Simulation summary

crystal; functional; static k value
tetragonal LaFeAsO; r2SCAN and PBEsol+U; 30.9